Simulation summary

formula; symmetry; theory; result; observed
hollandite TiO2; -; HSE06; theoretical E_g 4.21 eV; TiO2 (phase not stated): band gap 3.2 eV (bulk)
Tl2CdZrS4; C2/c; r2SCAN, averaged at 300 K; mean hole effective mass m_h* 0.36 m₀; -
Zn4P2Se; I-4m2; HSE06; theoretical E_g 1.21 eV; -
ZrIrBi; F-43m; PBEsol, Reuss's bound at 300 K; PBEsol Reuss bulk modulus K_R at 300 K 144 GPa; -
Zr2Cu2Ga; P4/mbm; r²SCAN; "energy above the convex hull of competing phases 60 meV per atom; total density of states (TDOS) at E_F 0.64 per eV per atom"; -
CrSI; P42/mmc; r²SCAN; formation enthalpy -0.82 eV atom⁻¹; -
MgBeC; P4/nmm; r²SCAN; low-frequency dielectric constant 21.6; -
YBrF; P4/nmm; r2SCAN+rVV10; mean atomic volume 19.9 A^3/atom; -